First-principles data

triclinic TaMo₁₁Ir₄ (P1, No. 1), middle dopant pair by r2SCAN -> shortest Ta–Ta distance 3.067 Å